Computed values

Calculations on the band of the N-H stretch of hydrogen-bonded NH bonded to two Si (one mode per cell) at the reacting site after the step O-H* + Hf(NMe2)4 → O-Hf(NMe2)3* + HNMe2 on β-Si3N4(0001) with 6.0 OH and 6.0 NH per nm² (1.5 nm² cell) with r²SCAN+rVV10 (remark: such values missed their lab check in r2SCAN+rVV10; the product may have lower forms; rough for a hydrogen-bonded group) yield a Morse estimate of the anharmonic vibrational wave number of 3362 cm⁻¹.